DFT results

Cs4KSiBiAs2 [P2_1/m]; G₀W₀@r²SCAN (with r²SCAN's spin-orbit coupling added); theoretical minimum direct band gap (G0W0+SOC): 1.32 eV; theoretical G₀W₀+SOC gap difference E_g(direct) − E_g(fundamental): 0.12 eV